[r2SCAN+U] Mg3ZnV8O16 (C2, monoclinic): average Mg Bader charge = 1.75 e, average Zn Bader charge = 1.33 e, average V Bader charge = 1.93 e, average O Bader charge = -1.38 e